MgO [Fm-3m], Ti on Mg's site next to a vacancy of O, charge 0, spin 1, about C4v symmetry, nucleus: Mg with 5 O at 2.09 to 2.11 Å, 4.08 Å from the atom with the most spin by PBEsol on HSE06 geometries -> ²⁵Mg quadrupolar coupling constant C_Q 2.21 MHz, Voronoi spin population of the atom -0.025 electrons